Simulation summary

* antimony migrating along Si⁰-Si²⁺-O (entry 46, with 2.36 Å Si-Si bond and 141° Si-O-Si angle) at the model C interface between (110) silicon and SiO2: HSE06 (CP2K, on relaxed structures, arrangements: 3, test path: True) Em 0.63 eV